Simulation summary

Compound & Symmetry & System & Functional & Result \\
\hline
orthorhombic GaTlPAs & Pmm2 & (001) biaxial strain, ε∥ = +1.5%, ε⊥ = 0 & DFT-PBEsol & mean distance to the nearest neighbour 2.492 Å; shortest distance from Tl to its first shell of neighbours 2.612 Å; longest distance from Tl to its first shell of neighbours 2.674 Å \\
tetragonal AuPd6Mg & P4/mmm & +1.5% isotropic strain within the (110) plane & DFT-PBEsol & volume 15.2 Å³/atom \\
trigonal GaAlCu2O4 & P-31m & - & DFT-PBEsol & volume 10.4 Å³/atom \\
orthorhombic FeTmB4 & Pbam & - & DFT-PBE & energy of formation -0.65 eV/atom \\